We ran r2SCAN-D4//ωB97X-D3(BJ) on gaseous TaCl5(PMe3) (name: pentachloro(trimethylphosphine)tantalum) (remark: not checked against measurements) and found that its vertical ionization energy is 9.20 eV, its adiabatic ionization energy is 8.57 eV, its vertical electron affinity is 1.69 eV, its adiabatic electron affinity is 2.03 eV and its anion vertical detachment energy is 2.28 eV.
We ran ωB97M-V//ωB97X-D3(BJ) on gaseous Ge(OEt)3 (name: triethoxogermanium) (remark: not checked against measurements) and found that its vertical ionization energy is 8.11 eV, its adiabatic ionization energy is 6.75 eV, its vertical electron affinity is 1.59 eV, its adiabatic electron affinity is 2.68 eV and its anion vertical detachment energy is 3.47 eV.
We ran r2SCAN-D4//ωB97X-D3(BJ) on gaseous Ta(SH)3 (name: tris(sulfanyl)tantalum) (remark: not checked against measurements; a ground state's spin is unsure; the neutral has a lower form) and found that its vertical ionization energy is 7.67 eV, its adiabatic ionization energy is 6.88 eV, its vertical electron affinity is 1.15 eV and its adiabatic electron affinity (the anion is rearranged) is 3.39 eV.
We ran r2SCAN-D4//ωB97X-D3(BJ) on gaseous MoCp2 (name: bis(cyclopentadienyl)molybdenum) and found that its vertical ionization energy is 5.92 eV and its adiabatic ionization energy is 5.84 eV.
When gaseous MnBr(CO)5 (name: bromopentacarbonylmanganese) is calculated with B2GP-PLYP-D3(BJ)//ωB97X-D3(BJ) (remark: not checked against measurements; the double hybrid and the other functionals disagree), the vertical ionization energy is 9.53 eV.
When gaseous Ge(OH)(dmap) (name: (1-dimethylamino-2-propoxo)(hydroxo)germanium) is calculated with r2SCAN-D4//ωB97X-D3(BJ) (remark: not checked against measurements), the vertical ionization energy is 7.96 eV and the adiabatic ionization energy is 7.39 eV.
When gaseous TiCl3(NHMe) (name: trichloro(methylamido)titanium) is calculated with r2SCAN-D4//ωB97X-D3(BJ) (remark: not checked against measurements), the vertical ionization energy is 9.50 eV, the vertical electron affinity is 1.25 eV, the adiabatic electron affinity is 1.78 eV and the anion vertical detachment energy is 2.09 eV.
We ran B2GP-PLYP-D3(BJ)//ωB97X-D3(BJ) on gaseous RuI4 (name: ruthenium tetraiodide) (remark: not checked against measurements) and found that its vertical ionization energy is 7.95 eV and its adiabatic ionization energy is 7.98 eV.
When gaseous mmp (name: 1-methoxy-2-methyl-2-propoxyl radical) is calculated with PBE0-D3(BJ)//ωB97X-D3(BJ) (remark: not checked against measurements), the vertical ionization energy is 8.93 eV, the adiabatic ionization energy (the cation is rearranged) is 5.56 eV, the vertical electron affinity is 1.60 eV and the anion vertical detachment energy is 1.91 eV.
We ran ωB97M-V//ωB97X-D3(BJ) on gaseous SnBrI (name: bromoiodotin) (remark: not checked against measurements) and found that its vertical ionization energy is 9.21 eV, its adiabatic ionization energy is 9.04 eV and its adiabatic electron affinity is 1.84 eV.
We ran r2SCAN-D4//ωB97X-D3(BJ) on gaseous TaCl(OMe) (name: chloro(methoxo)tantalum) (remark: not checked against measurements; a ground state's spin is unsure) and found that its vertical ionization energy is 7.34 eV, its adiabatic ionization energy is 7.09 eV, its vertical electron affinity is 0.57 eV, its adiabatic electron affinity is 0.62 eV and its anion vertical detachment energy is 0.82 eV.
When gaseous PH2(OEt) (name: ethoxyphosphine) is calculated with r2SCAN-D4//ωB97X-D3(BJ) (remark: not checked against measurements), the vertical ionization energy is 9.64 eV and the adiabatic ionization energy is 8.51 eV.
We ran ωB97M-V//ωB97X-D3(BJ) on gaseous GeHI3 (name: triiodogermane) and found that its vertical ionization energy is 9.58 eV.
We ran PBE0-D3(BJ)//ωB97X-D3(BJ) on gaseous Ru(allyl)Cl(CO) (name: (allyl)(carbonyl)chlororuthenium) (remark: not checked against measurements) and found that its vertical ionization energy is 8.46 eV, its adiabatic ionization energy is 8.21 eV, its vertical electron affinity is 0.72 eV, its adiabatic electron affinity is 1.65 eV and its anion vertical detachment energy is 2.84 eV.
We ran B2GP-PLYP-D3(BJ)//ωB97X-D3(BJ) on gaseous CoH(chd) (name: (1,3-cyclohexadiene)hydridocobalt) (remark: not checked against measurements; spin-contaminated) and found that its vertical ionization energy is 7.35 eV and its adiabatic ionization energy (the cation is rearranged) is 6.37 eV.
When gaseous B(iPr)Cl2 (name: dichloro(isopropyl)borane) is calculated with ωB97M-V//ωB97X-D3(BJ), the vertical ionization energy is 10.82 eV and the adiabatic ionization energy is 9.88 eV.
When gaseous SbH2(NH2) (name: amidodihydridoantimony) is calculated with PBE0-D3(BJ)//ωB97X-D3(BJ) (remark: not checked against measurements), the vertical ionization energy is 9.42 eV and the adiabatic ionization energy is 8.45 eV.
When gaseous AlMe2(CH2tBu) (name: dimethyl(neopentyl)aluminium) is calculated with B2GP-PLYP-D3(BJ)//ωB97X-D3(BJ), the vertical ionization energy is 9.07 eV and the adiabatic ionization energy is 8.16 eV.
We ran B2GP-PLYP-D3(BJ)//ωB97X-D3(BJ) on gaseous Cu(NMe2) (name: (dimethylamido)copper) (remark: not checked against measurements) and found that its vertical ionization energy is 7.08 eV, its vertical electron affinity is 0.73 eV, its adiabatic electron affinity is 0.80 eV and its anion vertical detachment energy is 0.91 eV.
We ran PBE0-D3(BJ)//ωB97X-D3(BJ) on gaseous LiBr (name: lithium bromide) (remark: not checked against measurements) and found that its vertical ionization energy is 9.24 eV, its adiabatic ionization energy is 9.00 eV, its vertical electron affinity is 0.71 eV, its adiabatic electron affinity is 0.75 eV and its anion vertical detachment energy is 0.79 eV.
When gaseous XeF2 (name: xenon difluoride) is calculated with B2GP-PLYP-D3(BJ)//ωB97X-D3(BJ) (remark: not checked against measurements), the vertical ionization energy is 12.23 eV, the adiabatic ionization energy is 12.48 eV, the vertical electron affinity is 0.55 eV, the adiabatic electron affinity is 2.64 eV and the anion vertical detachment energy is 4.59 eV.
We ran B2GP-PLYP-D3(BJ)//ωB97X-D3(BJ) on gaseous SnF4(NMe3) (name: tetrafluoro(trimethylamine)tin) (remark: not checked against measurements) and found that its vertical ionization energy is 11.49 eV, its adiabatic ionization energy (the cation is in loosely held pieces) is 9.01 eV, its vertical electron affinity is 0.03 eV, its adiabatic electron affinity is 1.37 eV and its anion vertical detachment energy is 2.90 eV.
When gaseous LaBr3 (name: lanthanum tribromide) is calculated with ωB97M-V//ωB97X-D3(BJ), the vertical ionization energy is 10.49 eV.
We ran r2SCAN-D4//ωB97X-D3(BJ) on gaseous SnMe3(OPh) (name: trimethyl(phenoxo)tin) (remark: not checked against measurements) and found that its vertical ionization energy is 7.55 eV, its adiabatic ionization energy is 7.19 eV, its adiabatic electron affinity is 0.32 eV and its anion vertical detachment energy is 1.95 eV.
We ran PBE0-D3(BJ)//ωB97X-D3(BJ) on gaseous WF3(OH) (name: trifluoro(hydroxo)tungsten) (remark: not checked against measurements) and found that its vertical ionization energy is 9.01 eV, its adiabatic ionization energy is 8.11 eV, its vertical electron affinity is 0.84 eV, its adiabatic electron affinity is 1.47 eV and its anion vertical detachment energy is 2.01 eV.
When gaseous SiBr3I (name: tribromoiodosilane) is calculated with CCSD(T)//ωB97X-D3(BJ), the vertical ionization energy is 9.97 eV and the adiabatic ionization energy is 9.72 eV.
When gaseous AsEt2 (name: diethylarsenic) is calculated with CCSD(T)//ωB97X-D3(BJ) (remark: not checked against measurements), the vertical ionization energy is 7.78 eV, the vertical electron affinity is 0.70 eV, the adiabatic electron affinity is 0.88 eV and the anion vertical detachment energy is 0.89 eV.
When gaseous MnCl (name: manganese monochloride) is calculated with PBE0-D3(BJ)//ωB97X-D3(BJ) (remark: not checked against measurements), the vertical ionization energy is 8.01 eV, the adiabatic ionization energy is 7.86 eV, the vertical electron affinity is 1.15 eV, the adiabatic electron affinity is 1.21 eV and the anion vertical detachment energy is 1.30 eV.
We ran B2GP-PLYP-D3(BJ)//ωB97X-D3(BJ) on gaseous SiH2(NHMe2) (name: (dimethylamine)dihydridosilicon) (remark: not checked against measurements) and found that its vertical ionization energy is 7.24 eV and its adiabatic ionization energy is 6.59 eV.
When gaseous SiCl2(NH2) (name: amidodichlorosilicon) is calculated with ωB97M-V//ωB97X-D3(BJ) (remark: not checked against measurements), the vertical ionization energy is 8.15 eV, the adiabatic ionization energy is 6.88 eV, the vertical electron affinity is 1.21 eV, the adiabatic electron affinity is 2.34 eV and the anion vertical detachment energy is 3.32 eV.
When gaseous S(OH)(OEt) (name: ethoxo(hydroxo)sulfur) is calculated with r2SCAN-D4//ωB97X-D3(BJ) (remark: not checked against measurements), the vertical ionization energy is 8.61 eV, the adiabatic ionization energy is 8.04 eV, the adiabatic electron affinity (the anion is rearranged) is 1.30 eV and the anion vertical detachment energy (the anion is rearranged) is 1.96 eV.
When gaseous AlHBr (name: bromohydridoaluminium) is calculated with B2GP-PLYP-D3(BJ)//ωB97X-D3(BJ) (remark: not checked against measurements), the vertical ionization energy is 8.16 eV, the vertical electron affinity is 1.14 eV, the adiabatic electron affinity is 1.60 eV and the anion vertical detachment energy is 1.99 eV.